First-principles data

We ran rVV10 on hexagonal WSi2(0001) in P6422, No. 181 (8.9 Å thick film) and found that its calculated band gap is 0.00 eV. When WSi2 (hexagonal, P6222) is measured, the band gap is 0.4 eV (film, thermal gap from intrinsic region above 800 K, metastable phase, sheet resistivity vs temperature).
We ran PBE on ZrHf(11-20) in P-6m2, No. 187 (11.1 Å thick film) and found that its calculated band gap is 0.00 eV.
We ran PBE+D3(BJ) on a sheet of MoSeTe in Pmma (2 layers) and found that its calculated band gap is 0.89 eV.
When a two-dimensional (2D) nanosheet of BiSnSbTe4 in R-3m, No. 166 (1L) is calculated with optB86b-vdW, the calculated band gap is 0.70 eV.
When a two-dimensional (2D) nanosheet of MoWTe4 in Cm, No. 8 (3-layer) is calculated with HSE06@PBE, the calculated band gap is 1.22 eV.
When InAl7P3As2Sb3 in Pm, No. 6 is calculated with vdW-DF-C09, the calculated band gap is 0.51 eV.
We ran WC on ScGaAl2O6 in R3 and found that its calculated band gap is 4.65 eV.
When a (11-20) film of B2NP (about 7 Å thick (on the ordered crystal's own axes), with Sb for the outermost P) is calculated with HSE06@PBE, the calculated band gap is 1.23 eV.